Simulation summary

Si(110) with a monolayer of H (one on each outermost Si atom), etch step (*Si)(*SiH)SiCl2 + Cl2(g) → (*SiH)SiCl3 + *SiCl (Cl2 breaking the Si-Si back bond; once the site has reacted with 1 HCl), cell area 1.25 nm² | transition-state theory on HSE06-D3(BJ)//r2SCAN+rVV10 with a ωB97M-V cluster correction (remark: r2SCAN+rVV10 missed its lab check on barriers; a lower path may exist) | base-10 logarithm of the reaction rate in s⁻¹ per unoccupied site, starting from the gaseous reactant at 1 Torr and 25 °C: -17.5 | base-10 logarithm of the reaction rate in s⁻¹ per unoccupied site, starting from the gaseous reactant at 1 Torr and 250 °C: -8.9 | base-10 logarithm of the reaction rate in s⁻¹ per unoccupied site, starting from the gaseous reactant at 1 Torr and 600 °C: -4.2 | log base 10 of the per-second reaction rate constant of the adsorbed species at 25 °C: -11.2 | log base 10 of the per-second reaction rate constant of the adsorbed species at 250 °C: -1.3
hydroxylated α-cristobalite SiO₂(101) (4.9 OH/nm², single silanols), etch step (*O)3SiBr + H2O(g) → (*O)3Si(OH) + HBr(g) (H2O replacing Br), cell area 1.63 nm² | transition-state theory on RPBE//r2SCAN+rVV10 (remark: r2SCAN+rVV10 missed its lab check on barriers; a higher saddle may lie on the way) | base-10 logarithm of the reaction rate in s⁻¹ per unoccupied site, starting from the gaseous reactant at 1 Torr and 25 °C: -15.3 | base-10 logarithm of the reaction rate in s⁻¹ per unoccupied site, starting from the gaseous reactant at 1 Torr and 250 °C: -8.3 | base-10 logarithm of the reaction rate in s⁻¹ per unoccupied site, starting from the gaseous reactant at 1 Torr and 600 °C: -4.4 | log base 10 of the per-second reaction rate constant of the adsorbed species at 25 °C: -9.2 | log base 10 of the per-second reaction rate constant of the adsorbed species at 250 °C: -0.5